GaN, iron atom occupying a gallium lattice site next to a phosphorus atom occupying a nitrogen lattice site, charge 0, spin 5/2, about C3v symmetry, nucleus: Ga with 3 N at 1.93 to 1.94 Å and 1 P at 2.22 Å, 3.69 Å from the atom with the most spin, mean of 3 alike
functional: DFT-HSE06
remark: the isotropic part lacks core polarization
isotropic hyperfine parameter a(⁶⁹Ga): 4.76 MHz
anisotropic part (A∥ − a_iso)/2 of the ⁶⁹Ga hyperfine interaction: 1.32 MHz